{"compound": "InNiBi₂O₆", "space_group": "No. 7", "method": "r2SCAN+U", "In rms displacement from equilibrium along a, ⟨u_a²⟩^(1/2), at 298 K [Å]": 0.073, "u_rms(In) along b at 298 K [Å]": 0.067, "u_rms,∥c(In, 298 K) [Å]": 0.070, "O rms displacement from equilibrium along a, ⟨u_a²⟩^(1/2), at 298 K [Å]": 0.085, "u_rms(O) along b at 298 K [Å]": 0.089, "u_rms,∥c(O, 298 K) [Å]": 0.088}
{"compound": "RuFeY", "space_group": "No. 74", "method": "r2SCAN + spin-orbit coupling", "m_orb(Fe) for M ∥ a [μ_B]": 0.059, "m_orb(Ru) for M ∥ a [μ_B]": 0.019, "iron orbital moment m_orb for S ∥ c [μ_B]": 0.057, "ruthenium orbital moment m_orb for S ∥ c [μ_B]": 0.030}
{"compound": "IrMg₃Sr", "space_group": "No. 129", "system": "Mössbauer signal from 193Ir nuclei", "method": "r2SCAN", "quadrupole splitting ΔEQ of Ir [mm/s]": -0.13, "EFG tensor eigenvalue Vzz for Ir [×10²¹ V/m²]": -0.82, "EFG asymmetry (Ir)": 0.00}
{"compound": "Ga₃AuBa₂", "space_group": "No. 69", "method": "r2SCAN", "EFG tensor eigenvalue Vzz for Au [×10²¹ V/m²]": 47.4, "EFG asymmetry (Au)": 0.05, "absolute value of the nuclear quadrupole coupling constant of gold [MHz]": 628, "highest nuclear quadrupole resonance frequency of gold [MHz]": 314}